DFT results

compound & space group & method & polycrystalline transverse sound velocity [km/s] & Debye characteristic temperature from elastic data [K] \\
\hline
Ag$_3$NaO$_{14}$Te$_4$ & C2/m & SevenNet-0 (machine-learned potential) & 2.822 & 395.4 \\
Cs$_2$Se$_3$SnTeZn & Cm & PET-OMat-S (machine-learned potential) & 1.323 & 133.0 \\
Al$_3$MgPd$_4$ & Im-3m & PET-OMAD-S (machine-learned potential) & 2.550 & 350.9 \\
Cu$_5$NiPt & P1 & EAM (force field) & 2.322 & 342.4 \\
MgPt4NiPd3 & Fmm2 & MACE-MPA-0 (machine-learned potential) & 2.134 & 288.8 \\
ordered Sc$_4$FeIn$_{0.5}$Ga$_{2.5}$ & I4/mmm & PET-OMat-S (machine-learned potential) & 2.883 & 361.5 \\
Cu$_3$VZr$_2$ & R-3m & DFT (r2SCAN) & 2.431 & 324.3 \\
Ta4Mn6NiAu & P-3m1 & MACE-MPA-0 (machine-learned potential) & 2.145 & 300.9 \\
Zn3CdHg2S6 & P1 & Stillinger-Weber (force field) & 2.118 & 251.6 \\
ordered Li$_3$PTe$_{1.5}$Se$_{2.5}$ & P1 & PET-OMat-S (machine-learned potential) & 1.621 & 182.3 \\
CoMo$_2$Ta$_6$W$_3$ & Immm & PET-OMat-S (machine-learned potential) & 2.272 & 297.7 \\
ordered YNiAl$_{1.5}$Ga$_{0.5}$ & Cm & DFT (r2SCAN) & 3.424 & 434.7 \\